Mn3Fe3Si2P (space group P-62m, #189) | PBE | E_f: -0.45 eV atom⁻¹